Compound; Case; Method; Remark; Gallium-71 quadrupolar coupling C_Q [MHz]; Asymmetry ηQ of the quadrupole coupling tensor
amorphous InGaZnO4 (cooled at 270 K/ps); "Ga atom (neighbours O at 1.84, 1.86, 2.01 and 2.13 Å; H at 1.65 Å; nearest metal Zn at 3.00 Å; 1.65 Å from the defect) at an O vacancy holding two H (charge +2; as one H on metal and a hydroxyl; the missing O was bonded to 2 In, 1 Ga and 1 Zn; nearest metals Ga at 1.7 Å, Zn at 2.2 Å, In at 2.3 Å, In at 2.3 Å and In at 3.7 Å)"; HSE06 on r2SCAN geometries; "such values missed their lab check; a learned potential made the glass"; -20.1; 0.61